| Crystal | Case | Theory | Remark | Result |
|---|---|---|---|---|
| antipolar Pbca Hf₀.₅Zr₀.₅O₂ (100) slab in vacuum (6 cation layers) | indexed on a 10.0 × 5.2 × 5.1 Å cell, Hf and Zr in alternate planes, 2×1 cell, bare | one-shot HSE06 on r²SCAN+rVV10 orbitals and geometries | this method missed its lab check; the k-mesh can miss a band edge | ionization energy from the bulk VBM averaged over both surfaces 9.27 eV |
| antipolar Pbca ZrO₂ (201) slab in vacuum (7 cation layers) | indexed on a 10.1 × 5.3 × 5.1 Å cell, bare | r²SCAN+rVV10 | not checked against measurements; the k-mesh can miss a band edge | mean ionization potential (IP) of the top and bottom surfaces 6.06 eV; χ (mean of both faces) 1.94 eV; theoretical energy band gap (counting any surface states) 4.13 eV |
| a free-standing (110) film of 8 cation layers cut from monoclinic (P21/c) HfO2 | with 3 × (O replaced by 2 F) on each face per 38 Å² cell | one-shot HSE06 on r²SCAN+rVV10 orbitals and geometries | this method missed its lab check; the k-mesh can miss a band edge | ionization energy from the bulk VBM averaged over both surfaces 10.66 eV |